Calculated properties

Compound & Symmetry & Case & Theory & Remark & Result \\
\hline
SiSb & P-6m2 & (0001) surface & r2SCAN & - & ionisation energy 5.16 eV \\
Na$_{3}$MoO$_{4}$ & Pmn2$_{1}$ & - & r2SCAN+U & - & modulus of elasticity in shear 14 GPa; modulus of elasticity 37 GPa \\
Sr$_{2}$Se$_{3}$ & P$\bar{1}$ & - & r2SCAN+rVV10 & - & magnetic moment 0.00 μB/atom \\
LaNi$_{4}$Si & Cmmm & - & r2SCAN & - & crystal density 7.84 g/cm³; decomposition energy ΔE$_{d}$ (compound minus competing phases) -16 meV per atom; electronic DOS g(E$_{F}$) 0.64 per eV per atom \\
wurtsalt ZnZrN$_{2}$ & P3m1 & (10$\bar{1}$1)-oriented surface & r2SCAN & may be polar & surface energy γ 1.62 J/m^2 \\
Nd5Co2O12 & C2/m & (11-2) surface & r2SCAN & - & surface energy γ 0.82 J/m^2 \\
Y$_{2}$VO$_{5}$ & C2/c & - & HSE06 & - & computed smallest direct band-gap energy E$_{g}$,dir 2.78 eV; crystal density 4.55 g/cm³; decomposition energy ΔE$_{d}$ (compound minus competing phases) 50 meV per atom \\
In$_{2}$AlAs$_{3}$ & I$\bar{4}$m2 & - & r2SCAN & - & crystal density 5.04 g/cm³; decomposition energy ΔE$_{d}$ (compound minus competing phases) 15 meV per atom; atomization energy per atom 3.29 eV/atom \\
KAg9Al2 & I41/amd & (211) surface & r2SCAN & - & surface energy γ 0.84 J/m^2 \\
kalsilite (KAlSiO$_{4}$) & P6$_{3}$ & - & diffusion Monte Carlo on cohesion (with LDA's fixed nodes, against r2SCAN) & - & cohesive energy correction ΔE$_{coh}$ from diffusion quantum Monte Carlo 0.01 eV/atom \\
AlHfN$_{2}$ & P4/mmm & - & r2SCAN & - & bulk modulus B 241 GPa \\
AgAlSiO4 & P63 & - & PBE0 & - & V/N 13.4 Å³ per atom \\
P (elemental phosphorus) & C2/m & (010)-oriented surface & r2SCAN+rVV10 & - & surface energy γ 0.14 J/m^2 \\
Ti3SnO8 & P2 & - & AMSET (on r2SCAN+U's bands) & - & electron mobility (μ$_{e}$) of the cell's absorber 29.8 cm2/V·s; μ$_{p}$ in the cell 10.6 cm2/V·s \\
Cd$_{3}$Zn$_{2}$TeSe$_{4}$ & P1 & - & HSE06+D3 & - & magnetic moment 0.00 μB/atom \\
LiHgPS$_{4}$ & I$\bar{4}$ & (301)-oriented surface & r2SCAN & - & surface energy γ 0.21 J/m^2 \\
Na4AgCl5 & Immm & - & r2SCAN+rVV10 & - & magnetic moment 0.00 μB/atom \\
NbGe2 & P6222 & - & r2SCAN & - & magnetic moment 0.00 μB/atom \\
Sr$_{2}$O(CN$_{2}$) & Pnma & - & r2SCAN & - & crystal density 3.77 g/cm³; decomposition energy ΔE$_{d}$ (compound minus competing phases) 64 meV per atom; atomization energy per atom 5.52 eV/atom \\
GdCd$_{3}$ & P6$_{3}$/mmc & - & r2SCAN & - & modulus of elasticity in shear 18 GPa; modulus of elasticity 48 GPa \\
Ca$_{3}$SbP & Pm$\bar{3}$m & - & r2SCAN & - & bulk modulus B 41 GPa \\
CaCu$_{2}$O$_{4}$ & I4$_{1}$/a & - & r2SCAN & - & crystal density 5.02 g/cm³; decomposition energy ΔE$_{d}$ (compound minus competing phases) -76 meV per atom; atomization energy per atom 4.54 eV/atom \\
Li4Ca(BO3)2 & Pnnm & - & r2SCAN & - & V/N 9.9 Å³ per atom \\
YNiIn$_{2}$ & Cmcm & - & r2SCAN & - & magnetic moment 0.00 μB/atom \\